Computed values

formula	symmetry	method	result
Pb4HfZrTi2O12	I4mm	SevenNet-l3i5 (machine-learned potential)	isotropic shear modulus μ (Hill approximation) 36.00 GPa; VRH-averaged elastic modulus E 95.26 GPa; frequency of the highest optical mode at Γ in the computed cell 802.4 cm^-1; mixing energy relative to Pb2ZrTiO6 and Pb2HfTiO6 in the P4mm structure 0.436 meV/atom; Poisson's ratio ν_H in the Hill approximation 0.323; longitudinal wave velocity of the polycrystalline aggregate 4.114 km s⁻¹
Fe2Pt3Ni3	P4mm	MACE-MPA-0 (machine-learned potential)	isotropic shear modulus μ (Hill approximation) 97.05 GPa; VRH-averaged elastic modulus E 254.4 GPa; C11 318.5 GPa; C12 171.4 GPa; C13 182.8 GPa; C33 307.2 GPa